First-principles data

Task: estimate the r²SCAN result for the V_Ti defect in rutile (titanium dioxide) (M_tot = 0 μ_B at q = -2, M_tot = 1 μ_B at q = -3, metastable state at q = -3) (remark: one charge is never the lowest (negative U); one charge would lose its carrier to a band; depends on the cell's size; such barriers missed their lab check, and real ones can be far lower).
Answer: classical thermal barrier for electron capture from the 1D configuration-coordinate model, starting charge state -2 0.11 eV and nonradiative electron capture barrier in the Marcus approximation, charge state -2 before capture 0.11 eV